Calculated properties

* Ge2ZrSnO6 (Pm): HSE density 5.358 g/cm³, mean distance to the nearest neighbour 1.975 Å, lattice constant a 4.127 Å, lattice constant b 5.743 Å, lattice constant c 5.903 Å, β of the conventional cell 92.08 °